Calculated properties

r2SCAN run on CaNi3PtB (P6/mmm, no. 191) finished: modulus of the boron nuclear quadrupole coupling e²Qq/h = 0.477 MHz, max. NQR freq. (B) = 0.238 MHz
r2SCAN run on Sc4Mg5In (C2/m) finished: calculated electronic band gap = 0.00 eV